* MgCdS2 (space group R3m, rhombohedral): HSE06@PBE calculated direct band gap 2.838 eV
* CdHgSTe (space group R3m, rhombohedral), Se at the Te position, 1-in-7 replacement: DFT (PBEsol) substitutional energy -0.43 eV